Calculated properties

GGA-PBEsol predicts that ZrS2 (space group P21/c) has an energy relative to the P42/nmc phase of -167.6 meV per atom.
GGA-PBEsol gives FeNiBi2 (space group Cmmm) (-2.4% uniaxial strain along [100]) a largest Ni–ligand distance in the first coordination shell of 2.800 Å and a mean transverse strain ε_trans of 0.885 %.